First-principles data

Q: What does DFT-r2SCAN give for an O atom (bonded to 2 In, 1 Ga and 1 Zn; 3.93 Å from the defect) at interstitial H (charge -1; as a hydroxyl; nearest metals Ga at 2.4 Å, Ga at 2.5 Å, In at 2.6 Å, In at 2.9 Å and Ga at 3.3 Å) in amorphous oxide with a metal composition of In:Ga:Zn = 3:2:1 (remark: such values missed their lab check; a learned potential made the glass; metals trap two of the electrons, and in HSE06 such forms are almost never as stable as charge +1)?
A: The quadrupole coupling C_Q of ¹⁷O is 3.07 MHz and the field-gradient asymmetry η is 0.52.

Q: What does HSE06 on r²SCAN geometries give for an O atom (bonded to 2 In and 2 Ga at 1.95 to 2.32 Å) in amorphous In-Ga oxide (In:Ga = 2:1) (defect-free, quenched sample 7) (remark: such values missed their lab check; a learned potential made the glass)?
A: The quadrupole coupling C_Q of ¹⁷O is 3.31 MHz.